First-principles data

We ran hybrid DFT (HSE06) on Cl interstitial migration in hexagonal germanium oxide (path: the lowest for long-range travel along one line, charge -1) (remark: a rival form or path lies close; not checked against measurements) and found that its lowest eigenvalue of the saddle-point elastic dipole tensor relative to the orientation-averaged ground state (positive for lattice expansion) is -1.5 eV, its middle eigenvalue of ΔP = P_saddle − ⟨P_ground state⟩, with ⟨ ⟩ the average over orientations (positive for lattice expansion) is 0.6 eV and its highest principal value of the activation elastic dipole tensor (saddle point minus orientation-averaged ground state, positive for expansion) is 1.9 eV. We ran DFT (PBEsol) on P interstitial migration in c-boron nitride (path: the lowest for long-range travel, charge +1) (remark: a rival form or path lies close; not checked against measurements) and found that its lowest eigenvalue of the saddle-point elastic dipole tensor relative to the orientation-averaged ground state (positive for lattice expansion) is -16.1 eV, its middle eigenvalue of ΔP = P_saddle − ⟨P_ground state⟩, with ⟨ ⟩ the average over orientations (positive for lattice expansion) is 5.3 eV and its highest principal value of the activation elastic dipole tensor (saddle point minus orientation-averaged ground state, positive for expansion) is 19.9 eV.